Calculated properties

Calculations on Zn6AgPt [P-6m2] with MS0 yield a formation energy of -0.20 eV per atom.
Calculations on Sn3AgBa [I4mm] with HSE06 yield a formation energy of -0.43 eV per atom.
Calculations on Mg2RhAl3 [P63/mmc] with r2SCAN+rVV10 yield a formation energy of -0.46 eV per atom.
Calculations on VNbTa4C3 [P3m1] with r2SCAN+SOC yield a formation energy of -0.67 eV per atom.
With PBEsol, we obtain for Na2RbH2F [I4/mmm] a formation energy of -0.96 eV per atom.
Calculations on LuRb3Br4Cl2 [P-1] with r2SCAN+D4 (remark: doubtful: it includes the strain energy of another functional's geometry) yield a formation energy of -2.30 eV per atom.
With r2SCAN, we obtain for AlGa3N2Sb2 [P3m1] a formation energy of -0.33 eV per atom.
With PBEsol, we obtain for Co3Cr [Pm-3m] a formation energy of 0.01 eV per atom.
Calculations on ZnCsSbBr4Cl2 [C2] with SCAN+rVV10 yield a formation energy of -1.28 eV per atom.
Calculations on CaCrMnP2 [I-4m2] with HSE06 (remark: doubtful: it relaxed to a cell whose proportions differ from the given one's by over 8%) yield a formation energy of -0.55 eV per atom.
Calculations on CuRhIrTi [Pmmm] with LDA yield a formation energy of -0.55 eV per atom.
Calculations on AuSrSi [Pmma] with LDA (remark: doubtful: it includes the strain energy of another functional's geometry) yield a formation energy of -0.61 eV per atom.
Calculations on Ni4TiHf [F-43m] with MS1 yield a formation energy of -0.45 eV per atom.
Calculations on Ti2HfC2N [P3m1] with MACE-MPA-0 (machine-learned potential) yield a formation energy of -1.23 eV per atom.
Calculations on InB3P2Sb2 [Cmm2] with r2SCAN yield a formation energy of 0.30 eV per atom.
With PET-OMat-S (machine-learned potential), we obtain for KRbS5 [Cm] a formation energy of -0.61 eV per atom.
Calculations on In2Te3 [I41md] with WC yield a formation energy of -0.22 eV per atom. As measured, In2Te3 (F-43m) has a formation enthalpy of -47 kcal/mol (298 K).
With r2SCAN, we obtain for GaLuRb2Br6 [R-3] a formation energy of -1.87 eV per atom.
With TM, we obtain for HgZn4Te5 [R3m] (remark: doubtful: it includes the strain energy of another functional's geometry) a formation energy of -0.27 eV per atom.
Calculations on BiInCd2O6 [R3] with MS1 (remark: doubtful: it includes the strain energy of another functional's geometry) yield a formation energy of -1.14 eV per atom.
Calculations on Cu3Nb2 [Immm] with vdW-DF2 yield a formation energy of 0.09 eV per atom.
With LDA, we obtain for AlB2PAs2 [Imm2] (remark: doubtful: it includes the strain energy of another functional's geometry) a formation energy of -0.14 eV per atom.
Calculations on Li2SiSe3 [Imm2] with r2SCAN yield a formation energy of -0.98 eV per atom.
With LDA, we obtain for Sr4AsBiO [I4mm] a formation energy of -1.82 eV per atom.